DFT results

We ran r²SCAN on one impact of a neutral 25 eV Kr atom on monoclinic-phase HfO₂(1̄11) without adsorbates (incident along the normal, on a line that passes 0.80 Å from O 1.2 Å below the top and 1.59 Å from Hf 1.2 Å below the top, slab at 0 K, at the moment of the greatest force on the projectile) (remark: not checked against measurements; one trajectory, not a mean) and found that its potential energy (relative to the slab at rest and the projectile far away) is 12.32 eV. We ran r²SCAN on one impact of a neutral 25 eV He atom on pristine W(100) (incident along the normal, on a line that passes 1.18 Å from W at the top and 1.79 Å from W at the top, slab at 0 K, at the moment of the greatest force on the projectile) (remark: not checked against measurements; one trajectory, not a mean) and found that its potential energy (relative to the slab at rest and the projectile far away) is 20.16 eV. We ran r²SCAN on one impact of a neutral 25 eV Kr atom on Cl:Si₀.₅Ge₀.₅(100)-2×1 with one terminal Cl on each of the two atoms of every dimer (incident along the normal, on a line that passes 0.53 Å from Cl 2.0 Å above the top and 1.22 Å from Ge at the top, slab at 0 K, at the moment of the greatest force on the projectile) (remark: not checked against measurements; one trajectory, not a mean) and found that its potential energy (relative to the slab at rest and the projectile far away) is 9.25 eV. When one impact of a neutral 50 eV Ar atom on rearranged amorphous Al₂O₃ with F (incident along the normal, aimed at a point 0.1 Å from the middle of the widest gap between the top atoms, on a line that passes 0.39 Å from Al 1.4 Å below the top and 1.55 Å from O 0.9 Å below the top, slab at 0 K, at the moment of the greatest force on the projectile) is calculated with PBEsol on r²SCAN geometries (remark: not checked against measurements; one trajectory, not a mean; a learned potential made the glass), the potential energy (relative to the slab at rest and the projectile far away) is 24.55 eV. When one impact of a neutral 25 eV Ar atom on bare α-quartz SiO₂(0001), closed by siloxane bridges (incident along the normal, on a line that passes 1.66 Å from O at the top and 1.59 Å from O 0.2 Å below the top, slab at 0 K, at the moment of the greatest force on the projectile) is calculated with RPBE on r²SCAN geometries (remark: not checked against measurements; one trajectory, not a mean), the potential energy (relative to the slab at rest and the projectile far away) is 8.21 eV. When one impact of a neutral 25 eV Ne atom on rearranged form of amorphous Si3N4 with NH2 and NH (incident along the normal, on a line that passes 1.12 Å from N 4.2 Å below the top and 0.41 Å from Si 5.2 Å below the top, slab at 0 K, at the moment of the greatest force on the projectile) is calculated with HSE06 on r²SCAN geometries (remark: not checked against measurements; one trajectory, not a mean; a learned potential made the glass), the potential energy (relative to the slab at rest and the projectile far away) is 10.10 eV. When one impact of a neutral 35 eV Ar atom on adsorbate-free TiN(100) (incident along the normal, aimed at a point 0.1 Å from the middle of the widest gap between the top atoms, on a line that passes 1.40 Å from N at the top and 1.58 Å from N at the top, slab at 0 K, at the moment of the greatest force on the projectile) is calculated with r²SCAN+rVV10 on r²SCAN geometries (remark: not checked against measurements; one trajectory, not a mean), the potential energy (relative to the slab at rest and the projectile far away) is 16.58 eV. We ran RPBE on r²SCAN geometries on one impact of a neutral 25 eV H atom on Cl-passivated 2×1 Si(100) surface with each dimer atom capped by a single Cl (incident along the normal, aimed at a point 0.1 Å from the highest Si atom, on a line that passes 0.75 Å from Cl 1.9 Å above the top and 0.10 Å from Si at the top, slab at 0 K, at the moment of the greatest force on the projectile) (remark: not checked against measurements; one trajectory, not a mean) and found that its potential energy (relative to the slab at rest and the projectile far away) is 14.63 eV. We ran PBEsol on r²SCAN geometries on one impact of a neutral 25 eV Ne atom on pristine Mo(110) (incident along the normal, aimed at a point 0.1 Å from the highest Mo atom, on a line that passes 0.10 Å from Mo at the top and 1.47 Å from Mo 2.1 Å below the top, slab at 0 K, at the moment of the greatest force on the projectile) (remark: not checked against measurements; one trajectory, not a mean) and found that its potential energy (relative to the slab at rest and the projectile far away) is 20.27 eV.